We ran r²SCAN+rVV10 on Cd2PAt in I-42d and found that its distance to the next valence band is 0.00 eV.
We ran r²SCAN+rVV10 on WMo2Te4Se2 in P-6m2 and found that its distance to the next valence band is 0.03 eV.
When Sm(NO3)3·6H2O in P-1, no. 2 is calculated with r²SCAN+rVV10, the distance to the next valence band is 0.00 eV.
When Er2O2(CN2) in P-3m1, no. 164 is calculated with r2SCAN meta-GGA, the distance to the next valence band is 0.00 eV.
We ran r²SCAN+rVV10 on C11H15N5O2 in P-1, no. 2 and found that its distance to the next valence band is 0.11 eV.
When barium cyanamide (BaCN2) in Pnma, no. 62 is calculated with r2SCAN meta-GGA, the distance to the next valence band is 0.00 eV.
When K2IF7 in C2/c, no. 15 is calculated with r2SCAN meta-GGA, the distance to the next valence band is 0.00 eV.
We ran r2SCAN meta-GGA on Ca2Ti2SnO8 in C2/m and found that its distance to the next valence band is 0.00 eV.
We ran r2SCAN meta-GGA on NaScCr2O8·2H2O in C2/c and found that its distance to the next valence band is 0.00 eV.
We ran r²SCAN+rVV10 on Rb4AgAuAs2 in C2/m, no. 12 and found that its distance to the next valence band is 0.39 eV.
We ran r²SCAN+rVV10 on C14H12BF2NO2 in Cc, no. 9 and found that its distance to the next valence band is 0.00 eV.
When K2CaCdSb2 in P-4m2, no. 115 is calculated with r²SCAN+rVV10, the distance to the next valence band is 0.00 eV.
When C10H5F3N4S in P-1, no. 2 is calculated with r²SCAN+rVV10, the distance to the next valence band is 0.24 eV.
When Cs2(NO2)(NO3) in Ima2, no. 46 is calculated with r2SCAN meta-GGA, the distance to the next valence band is 0.00 eV.
When BSeF in C2/m, no. 12 is calculated with r²SCAN+rVV10, the distance to the next valence band is 0.35 eV.
When lanthanum fluoride (LaF3) in P63cm, no. 185 is calculated with r2SCAN meta-GGA, the distance to the next valence band is 0.02 eV.
When CsTlHgBr4 in P21/m, no. 11 is calculated with r²SCAN+rVV10, the distance to the next valence band is 0.00 eV.
When Tb3Si2S8I in C2/c, no. 15 is calculated with r2SCAN meta-GGA, the distance to the next valence band is 0.02 eV.
We ran r²SCAN+rVV10 on Ba3BiAs in P21/c, no. 14 and found that its distance to the next valence band is 0.00 eV.
When SrInSnH in P3m1, no. 156 is calculated with r²SCAN+rVV10, the distance to the next valence band is 0.00 eV.
We ran r²SCAN+rVV10 on Tl2InSbBr6 in R3 and found that its distance to the next valence band is 0.97 eV.
We ran r2SCAN meta-GGA on AgRhO2 in P63/mmc, no. 194 and found that its distance to the next valence band is 0.00 eV.
When Cs2LiIr(CN)6 in Fm-3m, no. 225 is calculated with r2SCAN meta-GGA, the distance to the next valence band is 0.00 eV.
When Rb3LaAs2O6 in P-3m1, no. 164 is calculated with r2SCAN meta-GGA, the distance to the next valence band is 0.33 eV.
We ran r2SCAN meta-GGA on LiTl3Zr3S8 in R-3m, no. 166 and found that its distance to the next valence band is 0.34 eV.
When Ag2CdO4 in I41/amd, no. 141 is calculated with r2SCAN meta-GGA, the distance to the next valence band is 0.00 eV.
When ScTiSbO6 in P-31c, no. 163 is calculated with r2SCAN meta-GGA, the distance to the next valence band is 0.00 eV.
When magnesium selenate (MgSeO4) in Pnma, no. 62 is calculated with r2SCAN meta-GGA, the distance to the next valence band is 0.00 eV.
When potassium peroxide (K2O2) in Immm, no. 71 is calculated with r2SCAN meta-GGA, the distance to the next valence band is 0.02 eV.
We ran r2SCAN meta-GGA on β-Ag8SnSe6 and found that its distance to the next valence band is 0.03 eV.
We ran r2SCAN meta-GGA on wolframite-type scandium niobate in P2/c, no. 13 and found that its distance to the next valence band is 0.00 eV.
When Hg2AsCl2 in C2/m, no. 12 is calculated with r²SCAN+rVV10, the distance to the next valence band is 0.20 eV.